First-principles data

compound	system	method	remark	Bader charge of the Ta atom (defect charge +2) [e]
α-Bi$_2$Te$_3$	$\mathrm{Ta_{i}}$ center	r2SCAN+rVV10	this charge state isn't settled	1.16